Computed values

CCSD(T)//ωB97X-D3(BJ) gives the reaction MoOBr3(g) → MoOBr2(g) + Br(g) (remark: not checked against measurements; some of this molecule's thresholds have a large triples correction) a bond dissociation energy at 0 K of 2.72 eV.

B2GP-PLYP-D3(BJ)//ωB97X-D3(BJ) predicts that the reaction HfCl2I(g) → HfClI(g) + Cl(g) (remark: not checked against measurements) has a bond dissociation energy at 0 K of 5.22 eV.

ωB97M-V//ωB97X-D3(BJ) predicts that the gas-phase dissociation Me2NNH2 → NMe2 + NH2 (parent molecule: 1,1-dimethylhydrazine) (remark: not checked against measurements) has a bond dissociation energy at 0 K of 2.59 eV.

B2GP-PLYP-D3(BJ)//ωB97X-D3(BJ) gives the reaction AlO(OH)(g) → Al(OH)(g) + O(g) (remark: not checked against measurements) a bond dissociation energy at 0 K of 4.39 eV.

B2GP-PLYP-D3(BJ)//ωB97X-D3(BJ) predicts that the gas-phase dissociation Ta(NtBu)(NEt2) → Ta(NtBu) + NEt2 (remark: not checked against measurements) has a bond dissociation energy at 0 K of 3.89 eV.

B2GP-PLYP-D3(BJ)//ωB97X-D3(BJ) predicts that the gas-phase dissociation C4F10 → n-C3F7 + CF3 (parent molecule: decafluorobutane) (remark: not checked against measurements) has a bond dissociation energy at 0 K of 3.72 eV.

ωB97M-V//ωB97X-D3(BJ) gives the gas-phase dissociation Ta(OMe) → Ta + OCH3 (remark: not checked against measurements; includes a large, rough spin-orbit shift; an atom's spin-orbit lowering may be too small) a bond dissociation energy at 0 K of 4.22 eV.

r²SCAN-D4//ωB97X-D3(BJ) predicts that the separation of gas-phase Hf(NCO) into neutral Hf and NCO fragments (remark: not checked against measurements; an atom's spin-orbit lowering may be too small) has a bond dissociation energy at 0 K of 5.22 eV.

B2GP-PLYP-D3(BJ)//ωB97X-D3(BJ) gives the gas-phase dissociation Ti(SMe)4 → Ti(SMe)3 + SMe (remark: not checked against measurements) a bond dissociation energy at 0 K of 3.40 eV.

CCSD(T)//ωB97X-D3(BJ) predicts that the reaction C2F4(g) → 2 CF2(g) (parent molecule: tetrafluoroethylene) (remark: not checked against measurements) has a bond dissociation energy at 0 K of 2.82 eV.

CCSD(T)//ωB97X-D3(BJ) predicts that the reaction SiH(OH)3(g) → Si(OH)3(g) + H(g) (remark: not checked against measurements) has a bond dissociation energy at 0 K of 4.15 eV.

CCSD(T)//ωB97X-D3(BJ) predicts that the gas-phase dissociation GaMe(NH3) → Ga(NH3) + CH3 (remark: not checked against measurements) has a bond dissociation energy at 0 K of 2.64 eV.

ωB97M-V//ωB97X-D3(BJ) predicts that the gas-phase dissociation Mg(CF3)2 → Mg(CF3) + CF3 (remark: not checked against measurements) has a bond dissociation energy at 0 K of 2.87 eV.

r²SCAN-D4//ωB97X-D3(BJ) gives the WF5 + NH2 dissociation channel of the isolated WF5(NH2) molecule (remark: not checked against measurements) a bond dissociation energy at 0 K of 3.54 eV.

r²SCAN-D4//ωB97X-D3(BJ) gives the gas-phase dissociation SiCl3(NHtBu) → SiCl3 + NHtBu (remark: not checked against measurements) a bond dissociation energy at 0 K of 4.12 eV.

PBE0-D3(BJ)//ωB97X-D3(BJ) predicts that the separation of gas-phase In(NH2) into neutral In and NH2 fragments (remark: not checked against measurements) has a bond dissociation energy at 0 K of 2.95 eV.

CCSD(T)//ωB97X-D3(BJ) predicts that the reaction RuCl(NH2)(g) → Ru(NH2)(g) + Cl(g) (remark: not checked against measurements) has a bond dissociation energy at 0 K of 4.18 eV.

PBE0-D3(BJ)//ωB97X-D3(BJ) predicts that the CF3 + CH2I dissociation channel of the isolated CF3CH2I molecule (parent molecule: 1,1,1-trifluoro-2-iodoethane) (remark: not checked against measurements) has a bond dissociation energy at 0 K of 3.92 eV.

r²SCAN-D4//ωB97X-D3(BJ) gives the reaction HfBr3(g) → HfBr2(g) + Br(g) (remark: not checked against measurements) a bond dissociation energy at 0 K of 4.74 eV.

B2GP-PLYP-D3(BJ)//ωB97X-D3(BJ) predicts that the reaction HfOCl2(g) → HfOCl(g) + Cl(g) (remark: not checked against measurements) has a bond dissociation energy at 0 K of 4.93 eV.

B2GP-PLYP-D3(BJ)//ωB97X-D3(BJ) predicts that the gas-phase dissociation IrCp(thf) → IrCp + THF (thf: tetrahydrofuran) (remark: not checked against measurements; a ground state's spin is unsure) has a bond dissociation energy at 0 K of 1.31 eV.

B2GP-PLYP-D3(BJ)//ωB97X-D3(BJ) predicts that the gas-phase dissociation WF3(OH) → WF3 + OH (remark: not checked against measurements; a ground state's spin is unsure) has a bond dissociation energy at 0 K of 4.65 eV.

B2GP-PLYP-D3(BJ)//ωB97X-D3(BJ) predicts that the gas-phase dissociation Si(OMe)3(OCH2CF3) → Si(OMe)2(OCH2CF3) + OCH3 (remark: not checked against measurements) has a bond dissociation energy at 0 K of 5.34 eV.

ωB97M-V//ωB97X-D3(BJ) predicts that the gas-phase dissociation SnH2(NH2)2 → SnH2(NH2) + NH2 (remark: not checked against measurements) has a bond dissociation energy at 0 K of 3.13 eV.